{"formula": "GeCl4 + (CH3)3CNH2 → GeCl3NHC(CH3)3 + HCl (gas-phase protonolysis)", "xc": "ωB97X-D3(BJ)", "Ge–N internuclear separation for the new bond in the first-listed product [Å]": 1.79, "Mayer bond index for the Ge-N bond formed in the first product": 1.13, "Hirshfeld charge of Ge in the first product [e]": 0.45, "H–Cl internuclear separation for the new bond in the second-listed product [Å]": 1.28, "H–Cl Mayer bond order in the second product (new bond)": 0.99}